{"compound": "Ca/Hf co-substituted AlN in the layered hexagonal phase, kept flat, with cation-site fractions of 16.7% and 16.7%, respectively", "system": "clamped to the wurtzite phase's (0001) plane at -2% biaxial strain, one quasi-random Al32Ca8Hf8N48 cell", "method": "r2SCAN+rVV10", "remark": "not checked against measurements", "energy relative to the wz film [meV per formula unit]": 437.2}
{"compound": "a-TiSi2O6", "system": "reaction Si-O + H2O → Si-OH + H-O of one molecule with one Si-O bond, at one 1.61 Å bond picked as typical, with the attacked Si bonded to 4 O, and the leaving O to 1 Si and 1 Ti at an angle of 139° to the bond, at the transition state", "method": "r2SCAN+rVV10", "remark": "a learned potential made the glass; other bonds change too; the attacked bond doesn't fully break; a higher saddle may lie on the way", "imaginary frequency ν‡ with the rest of the glass network frozen [cm-1]": 185, "d(Si–O) between the attacked and leaving atoms [angstrom]": 1.72, "d(Si–O) between the attacked atom and the O from the molecule [angstrom]": 2.48, "distance between the O of the molecule and the transferred H [angstrom]": 2.24, "d(O_leaving–H_transferred) [angstrom]": 0.98}
{"compound": "Q³ α-cristobalite SiO2(101) surface (4.9 SiOH nm⁻²)", "system": "band of the Si-O stretch of O bonded to Mg and Si (one mode per cell) at the reacting site after the step Mg-O-H* + HfCl4 → Mg-O-HfCl3* + HCl (earlier: MgCp2 binds at O-H and loses Cp as CpH, then H2O replaces the grafted group's Cp with OH, releasing CpH), 1.6 nm² cell", "method": "DFT-PBEsol", "remark": "the product may have lower forms", "d_avg of the bonds involved in the stretching mode [angstrom]": 1.579}
{"compound": "Ta", "space_group": "P42/mnm", "system": "interstitial S diffusion, in the fastest direction, along [001], under 1 bar of S2, as if the solution stayed dilute and no compound formed", "method": "r2SCAN+rVV10 + harmonic transition-state theory on rescaled r2SCAN geometries and vibrations", "remark": "not checked against measurements; beyond the dilute limit, so only a formal value", "base-10 logarithm of the permeability in atoms per meter per second at 100 °C": 20.9, "base-10 logarithm of the permeability in atoms per meter per second at 400 °C": 19.0, "base-10 logarithm of the permeability in atoms per meter per second at 800 °C": 18.2}